Simulation summary

Task: estimate the r²SCAN result for CsKB2H8 (space group #166).
Answer: energy above hull 2 meV/atom, cohesive energy 3.17 eV/atom and density 1.99 g/cm³

Q: What does r²SCAN give for LaOsSi3 (space group I4mm)?
A: The mean Bader basin volume (La) is 20.2 Å³, the mean Bader basin volume (Os) is 24.2 Å³ and the mean Bader basin volume (Si) is 15.8 Å³.

Task: estimate the r²SCAN result for In4Au3AgLa2 (space group #115).
Answer: colour CIELAB (L*) 77, colour CIELAB (a*) 5, colour CIELAB (b*) 8 and colour CIELAB (C*) 9

Q: What does r²SCAN give for V2U3Li2O15 (space group #141)?
A: The field gradient Vzz (Li) is 0.22 ×10²¹ V/m², the field gradient's asymmetry (Li) is 0.99, the quadrupole coupling size (Li) is 0.210 MHz, the highest NQR line (Li) is 0.121 MHz, the field gradient Vzz (V) is 4.31 ×10²¹ V/m² and the field gradient's asymmetry (V) is 0.38.